Q: What does harmonic transition-state theory on optB88-vdW//rev-vdW-DF2 give for the reaction Al(CH3)3Cl* + ZrCl3* → Al(CH3)2Cl* + Zr(CH3)Cl3* on Al-terminated D023-ZrAl3(110) (remark: the same calculation in rev-vdW-DF2 missed its lab check on barriers; the path's real top is probably higher; only an estimate, as no saddle converged)?
A: The common logarithm of the rate constant of the forward reaction in s⁻¹ per site, at 200 °C and unit coverages is 11.0, the common logarithm of the rate constant of the forward reaction in s⁻¹ per site, at 300 °C and unit coverages is 11.3, the common logarithm of the rate constant of the forward reaction in s⁻¹ per site, at 400 °C and unit coverages is 11.4 and the log10 k$_{b}$ (s⁻¹ per site, unit coverages) at 300 °C is 4.0.

Task: estimate the LAK on r2SCAN geometries result for an O atom (bonded to 1 In, 2 Ga and 1 Zn; 3.02 Å from the defect) at interstitial H (charge +1; as a hydroxyl; nearest metals Ga at 2.4 Å, Ga at 2.5 Å, Ga at 2.6 Å, In at 2.8 Å and Zn at 2.8 Å) in amorphous InGaZnO_x (In/Ga/Zn molar ratio 2/3/1) (remark: such values missed their lab check; a learned potential made the glass).
Answer: ¹⁷O quadrupolar coupling constant C_Q 3.10 MHz

Q: What does r2SCAN+rVV10 give for a 6-atom Nb cluster on Ta(110) (lowest form found, unreacted with the surface) (remark: this method missed its lab check)?
A: The energy gain per atom on clustering of isolated adatoms (positive if clustering is favorable) is 0.60 eV, the adatom detachment energy (one atom, final state an isolated adatom) is 0.83 eV, the E$_{form}$ per atom (vs. bulk metal) is 0.34 eV, the E$_{b}$ = (E$_{slab}$ + n E$_{atom}$ − E$_{cluster}$/slab)/n is 6.42 eV, the E_4 + E_2 − E$_{N}$ (adsorbed clusters, N the total number of atoms) is 1.05 eV and the E_3 + E_3 − E$_{N}$ (adsorbed clusters, N the total number of atoms) is 1.11 eV.

Q: What does HSE06 give for F incorporated on the O sublattice complexed with Sc incorporated on the Zr sublattice in monoclinic zirconium(IV) oxide (space group No. 14) (charge +1, spin 1/2, on the O site with 3 Zr at a mean 2.09 Å, about C1 symmetry, nucleus: Sc with 6 O at 2.08 to 2.22 Å and 1 F at 2.19 Å, part of the defect, 2.16 Å from the atom with the most spin) (remark: not checked against measurements)?
A: The C$_{Q}$(⁴⁵Sc) is -16.1 MHz and the EFG asymmetry (V$_{xx}$ − V$_{yy}$)/V$_{zz}$ is 0.53.

Task: estimate the HSE06 result for a V_O–H pair near the Al$_{2}$O$_{3}$/GaN(0001) heterointerface (depth 2.7 Å in a-Al$_{2}$O$_{3}$ from interface 1 with the Ga face (0001) of GaN) (remark: one site in one model; includes a wider rearrangement of the stack; a lower structure may be missing; not checked against measurements).
Answer: energy released on binding a free H atom with the Fermi level at the bottom of the GaN conduction band 2.24 eV

Q: What does r2SCAN with half a core hole give for an O atom (neighbours Zn at 1.96 Å (which has 4 O), Zn at 2.01 Å (5 O), In at 2.09 Å (5 O), In at 2.52 Å (6 O)) in indium zinc oxide (amorphous, 2 In per 1 Zn) (pristine structure from quench run 2, 1 eV line broadening, absolute energy scale set by the measured peak of ZnO) (remark: such values missed their lab check; a learned potential made the glass)?
A: The E$_{onset}$ (O K-edge, σ = 0.25 Mb) is 531.53 eV, the E$_{centroid}$ (O K-edge XAS, 528–548 eV) is 538.34 eV and the oxygen K-shell absorption peak energy E$_{p}$ (only peak) is 536.1 eV.

Task: estimate the LAK + Landauer transport result for Mg solute at the fcc Cu Σ3 (111)[1$\bar{1}$0] STGB (coherent twin) (replacing Cu, 6.02 solute atoms per nm²) (remark: the same calculation in r2SCAN missed its lab check on pure metals' clean boundaries; the solute hardly binds there; the solute's site lies off the boundary plane; may not be converged).
Answer: added area-specific resistance vs. the undoped boundary 0.0506 fΩ m², RA product 0.0763 fΩ m², ⟨R⟩, average electron reflection probability 7.84 % and G/A (Landauer) 1.028 ×10¹⁵ S/m²

Task: estimate the r2SCAN result for a S substitutional complexed with H in an interstitial position in diamond cubic elemental silicon (minimum-energy configuration at every charge state).
Answer: trap level E$_{t}$ − E$_{v}$ (0/+) 0.76 eV, pressure derivative of the (+1/0) level position above the valence-band maximum -6 meV/GPa and d(E$_{C}$ − E$_{T}$)/dp, +1/0 level -11 meV/GPa

Task: estimate the r2SCAN+rVV10 result for t-phase Hf$_{0.5}$Zr$_{0.5}$O$_{2}$ (space group P42/nmc) with 3.12 cation% Y and 3.12 cation% P (unstressed, disorder represented by a single Hf$_{15}$Zr$_{15}$YPO$_{64}$ quasirandom cell).
Answer: unit-cell volume per cation site 33.36 Å³

Q: What does PBEsol give for an adsorbed copper cluster of 5 atoms on clean GaAs(110) (lowest-energy structure found, unreacted with the surface) (remark: the same calculation in r2SCAN+rVV10 missed its lab check; may include a change of the surface itself; an atom lies within the surface; includes a change of depth between the clusters)?
A: The E_3 + E_2 − E$_{N}$ (adsorbed clusters, N the total number of atoms) is 0.98 eV.

Q: What does HSE06 ΔSCF on r2SCAN+rVV10 geometries give for a B atom (bonded to 3 Cl, and to O of the surface) of intact adsorbed BCl3 on Si$_{0.5}$Ge$_{0.5}$(100) with Si–OH and Ge–H on every dimer, alternating sides along the dimer row (adsorbed at a surface density of 0.82 × 10¹⁴ per cm²) (remark: its lab check passed, but had no case like this; one random arrangement of the alloy)?
A: The B 1s binding energy (referenced to the vacuum level of the adsorbate-free surface, calibrated to one measured line) is 197.79 eV.

Task: estimate the LAK on r2SCAN geometries result for an In atom (bonded to 6 O; 2.68 Å from the defect) at interstitial H (charge -1; as a hydroxyl; nearest metals In at 2.5 Å, In at 2.7 Å, In at 2.7 Å, In at 2.7 Å and In at 2.8 Å) in indium gallium oxide (amorphous, 2 In per 1 Ga) (remark: such values missed their lab check, which had only other elements; a learned potential made the glass; metals trap two of the electrons, and in HSE06 such forms are almost never as stable as charge +1; includes a lasting rearrangement of the glass).
Answer: ¹¹⁵In NMR quadrupolar coupling parameter C_Q 196 MHz

Task: estimate the optB88-vdW//rev-vdW-DF2 result for CHCN/NiAl(100) (Al-terminated) (remark: the same calculation in rev-vdW-DF2 missed its lab check).
Answer: E$_{form}$ (ref. CH$_{4}$(g), NH$_{3}$(g), H$_{2}$(g)) 1.82 eV

Q: What does PBEsol on HSE06 geometries give for Sn incorporated on the Ga sublattice complexed with the O self-interstitial in β-gallium sesquioxide (space group No. 12) (charge 0, spin 1/2, on the Ga site with 6 O at a mean 2.00 Å, about C1 symmetry, nucleus: O with 2 Ga at 2.01 to 2.22 Å, 2 O at 2.11 to 2.15 Å and 1 Sn at 2.20 Å, part of the defect and with the most spin) (remark: this charge is never the stable one)?
A: The ¹⁷O A$_{iso}$ is -22.4 MHz, the anisotropic ¹⁷O hyperfine coupling constant b (A∥ = a + 2b) is -91.1 MHz, the ¹⁷O C$_{Q}$ is -7.23 MHz and the integrated spin magnetization in the atom's Voronoi volume is 0.550 electrons.

Task: estimate the binary-encounter-Bethe (BEB) theory on G0W0 levels//ωB97X-D3(BJ) result for gaseous H2S (name: hydrogen sulfide) (remark: not checked against measurements).
Answer: total electron impact ionisation cross-section at 12 eV 0.270 Å², total electron impact ionisation cross-section at 15 eV 0.869 Å², total electron impact ionisation cross-section at 20 eV 2.05 Å², total electron impact ionisation cross-section at 30 eV 3.57 Å², total electron impact ionisation cross-section at 50 eV 4.59 Å² and total electron impact ionisation cross-section at 70 eV 4.66 Å²

Task: estimate the PBEsol result for the band of the bend of NH bonded to Hf and two Si (the lower in wavenumber of 2 such; one mode per cell) at the reacting site after the step N-H* + Hf(NMe2)4 → N-Hf(NMe2)3* + HNMe2 on NH$_{2}$/NH-terminated amorphous Si$_{3}$N$_{4}$ (4.3 NH$_{2}$/nm², 4.3 NH/nm²) (in-plane cell area of 1.2 nm²) (remark: not checked against measurements; one small patch, and a learned potential made the glass; the product may have lower forms; rough, from few k-points).
Answer: sum of the two in-plane components of the infrared intensity per cell 7.9 km/mol

Q: What does LDA give for Pca2_1 HfO$_{2}$:(Y,Ge) with 12.5% Y and 6.25% Ge on the cation sublattice and 3.12% charge-compensating V_O on the O sublattice (zero external stress, one Hf$_{26}$Y$_{4}$Ge$_{2}$O$_{62}$ SQS supercell, one domain, index 1 for the long axis and 3 for the polar axis, pointing along P relative to fluorite) (remark: not checked against measurements; functionals disagree widely)?
A: The piezo coefficient d33 is -5.7 pm/V and the d33,f (clamped film, along c) is -6.07 pm/V.

Q: What does optB88-vdW//rev-vdW-DF2 give for the reaction TaCp(CO)2* → Ta(CO)2* + (Cp)* on N-terminated ε-TaN(10-11) (remark: this method puts whole depositions too far uphill; a pose with a barely broken bond is lower)?
A: The energy of reaction with all species adsorbed separately is 0.10 eV.

Task: estimate the r2SCAN+rVV10 result for the reaction Zn(C2H5)2(g) → ZnC2H5* + C2H5* (dissociative adsorption; ZnC2H5 goes to the P atom and C2H5 to the Ga atom) at two bonded surface atoms (bare Ga and bare P) on pristine GaP(110) (in-plane supercell area of 1.25 nm²) (remark: charges from the smooth valence density).
Answer: combined Bader charge of the gas-phase-derived atoms in the adsorbed product state 0.04 e

Task: estimate the r2SCAN+rVV10 result for the band of the bend of OH bonded to two Hf (mixed with the Hf-O stretch of OH bonded to two Hf; symmetric Hf-O stretch of OH bonded to two Hf; the 6th highest in wavenumber of 7 such; one mode per cell) at the reacting site after the step O-HfCl3* + H2O → O-HfCl2(OH)* + HCl (earlier: HfCl4 binds at O-H and loses Cl as HCl) on amorphous HfO2 with 6.7 OH per nm² (1.2 nm² cell) (remark: one small patch, and a learned potential made the glass; the product may have lower forms).
Answer: contrib. of named motion to band 45 %

Task: estimate the RPBE ΔSCF on r2SCAN+rVV10 geometries result for an O atom (in C5MoO5; bonded to C, and to Co of the surface; one of 2 alike) of the adsorbed product of the step Mo(CO)6 → Mo(CO)5* + CO* on bare Co(0001) (coverage 1.19 per nm²) (remark: its lab check passed, but had no case like this; the product may have lower forms).
Answer: O 1s core-level binding energy (CLBE, Fermi-level reference, aligned to one measured peak) 530.93 eV

Q: What does DD-RSH-CAM give for In on Sb's site in stibnite Sb2S3 (space group Pnma) (on the 4c site with 5 S neighbours at a mean 2.70 Å)?
A: The distance between In and its nearest neighbor S in the 0 charge state is 2.49 Å, the displacement of In from the lattice site in charge state 0 is 0.38 Å, the distance between In and its nearest neighbor S in the -2 charge state is 2.88 Å and the displacement of In from the lattice site in charge state -2 is 0.47 Å.

Task: estimate the PBEsol ΔSCF on r2SCAN+rVV10 geometries result for an N atom (in C6H18N3Si; bonded to 2 C and Si, and to Pd of the surface; one of 2 alike) of reacted SiH(NMe2)3 (split into C6H18N3Si (on Pd) and H (on Pd)) on bare Pd(111) (coverage 0.95 per nm²) (remark: its lab check passed, but had no case like this; other products may be lower).
Answer: N 1s core-level binding energy (CLBE, Fermi-level reference, aligned to one measured peak) 398.77 eV

Q: What does RPBE give for Mg at the coincidence boundary between W (001) and TiN (001) (one solute per 0.80 nm² of interface, lattice-matched at 8:9 surface cells with a 45° twist, mismatch strain of -0.2% and -0.2% taken up by TiN) (remark: not checked against measurements; an idealized interface, with no sites tried inside the TiN)?
A: The E$_{seg}$,min (from a bulk W substitutional site, negative if bound) is -1.29 eV.

Q: What does HSE06-D3(BJ)//r2SCAN+rVV10 give for the reaction O-W(NtBu)2(NMe2)* + H2 → O-WH(NtBu)2* + HNMe2 (co-reactant's ligand exchange; following O-H* + W(NtBu)2(NMe2)2 → O-W(NtBu)2(NMe2)* + HNMe2; the grafted W is bonded to one O of the surface) on (101) surface of α-cristobalite SiO$_{2}$ with 4.9 Q³ silanols per nm² (in-plane supercell area of 1.63 nm²)?
A: The calculated band gap of the thin slab before the reaction step (surface states included) is 5.08 eV, the highest occupied orbital energy E$_{HOMO}$ of the unreacted slab (vacuum level at zero) is -6.15 eV, the slab LUMO energy relative to vacuum before the reaction step is -1.07 eV, the calculated electronic gap of the thin slab model with its surface states in the TS structure is 4.19 eV, the calculated HOMO–LUMO gap of the thin slab after reaction (including surface states, any gaseous by-product removed) is 4.72 eV and the ε$_{HOMO}$ of the product slab relative to the vacuum level after removal of any volatile product is -6.88 eV.

Q: What does r2SCAN + T-matrix and Boltzmann transport give for a Re substitutional in cubic diamond (carbon) (defect conc. 1E20/cm3, q = +1, 2 unpaired e⁻, excl. free-carrier scattering) (remark: this method missed its lab check on dopants that give free carriers; leaves out scattering by the defect's spin or reorientation)?
A: The avg. phonon-defect relaxation rate 1/τ$_{def}$ (f = 4 THz) is 240 ns⁻¹, the avg. phonon-defect relaxation rate 1/τ$_{def}$ (f = 6 THz) is 110 ns⁻¹, the avg. phonon-defect relaxation rate 1/τ$_{def}$ (f = 8 THz) is 49 ns⁻¹, the avg. phonon-defect relaxation rate 1/τ$_{def}$ (f = 12 THz) is 71 ns⁻¹, the avg. phonon-defect relaxation rate 1/τ$_{def}$ (f = 16 THz) is 160 ns⁻¹ and the avg. phonon-defect relaxation rate 1/τ$_{def}$ (f = 24 THz) is 130 ns⁻¹.

Q: What does r2SCAN give for an O atom (bonded to 2 In, 1 Ga and 1 Zn; to 2 In and 1 Ga without the defect; 3.69 Å from the defect) at an O vacancy holding one H (charge +1; as H on metal; the missing O was bonded to 2 Ga and 1 Zn; nearest metals Ga at 1.7 Å, Zn at 2.2 Å, Ga at 2.9 Å, Ga at 3.0 Å and Zn at 3.3 Å) in amorphous InGaZnO_x (In/Ga/Zn molar ratio 1/2/1) (remark: not checked against measurements; a learned potential made the glass; includes a lasting rearrangement of the glass; without the cell's charged background, about 0.2 eV higher per unit of positive charge; with the core hole its sign may differ)?
A: The initial-state chemical shift of the O 1s binding energy from its mean in the defect-free film is 0.24 eV and the O 1s BE shift (initial state only, same atom, defective minus pristine) is 0.62 eV.

Task: estimate the ωB97M-V//r2SCAN+rVV10 result for the reaction Sn(NH2)2* + F* + NH3(g) → Sn(NH2)3* + HF(g) at a top Sn atom (originally bonded to 6 F) on SnF$_{4}$(001) (surface area of 1.65 nm² per cell) (remark: not checked against measurements).
Answer: reaction energy of ligand uptake 0.09 eV

Task: estimate the r2SCAN+rVV10//rev-vdW-DF2 result for the reaction RhCl2* → RhCl* + Cl* on Al/Rh-terminated RhAl(110) precovered with 4.9 I per nm² (1.01 nm² cell) (remark: the same calculation in rev-vdW-DF2 missed its lab check on clean surfaces' barriers; the saddle has no imaginary mode on a rigid slab).
Answer: E$_{a}$ from the adsorbed reactant 0.28 eV, reverse activation barrier from the separately adsorbed products 0.77 eV and TS energy shift, covered minus clean surface, gas-referenced 1.04 eV

Task: estimate the HSE06 result for Rh incorporated on the Ti sublattice in antiferrodistortive strontium titanium trioxide (charge +1, spin 1, about C1 symmetry, nucleus: Ti with 6 O at 1.85 to 2.14 Å, 3.99 Å from the atom with the most spin, mean of 2 alike) (remark: some of the distortion may be the host's own).
Answer: integrated spin magnetization in the atom's Voronoi volume -0.006 electrons, p-orbital spin population in the atom's PAW sphere -0.001 electrons and atomic d spin population ρ$_{d}$ (PAW sphere) -0.006 electrons

Task: estimate the rev-vdW-DF2 result for the reaction SiH3Cl* → SiH3* + Cl* on Si-terminated IrSi(011) (axes b < a < c) precovered with 8.9 Cl per nm² (1.57 nm² cell) (remark: the layer rearranges into a higher form than its reference, and a lower one may exist).
Answer: Si–Cl distance in the transition state, breaking bond 2.42 Å, transition-state imaginary-mode wavenumber with immobile slab atoms, sign dropped 224 cm^-1, q$_{ads}$(TS), net Bader charge 0.02 e and ZPE(TS) − ZPE(reactant state) -0.04 eV

Task: estimate the LC-ωPBE-D3(BJ)/SMD//B3LYP-D4 result for Si(OH)$_{3}$–NHSi(CH$_{3}$)$_{3}$ + H2O (aqueous Si–N cleavage assisted by H$_{3}$PO$_{4}$, SiCN cluster model) (associative pathway, 3 additional explicit waters, etchant concentration 1 mol/L) (remark: this method missed its lab check; the change with temperature is unreliable; ωB97M-V's Si-N barriers are far below those from measured etch rates).
Answer: base-10 logarithm of the per-bond Eyring rate in s⁻¹ at 80 °C and an etchant concentration of 1 mol L⁻¹ 6.2 and base-10 logarithm of the per-bond Eyring rate in s⁻¹ at 160 °C and an etchant concentration of 1 mol L⁻¹ 5.4